Calculated properties

Formula & Space group & Functional & Index of refraction at 589 nm for light polarized perpendicular to the c-axis & RI at 589 nm (along c) \\
\hline
K3TlCo2F9 & P-3m1 & r²SCAN+U shifted to the HSE06 gap & 1.79 & 1.72 \\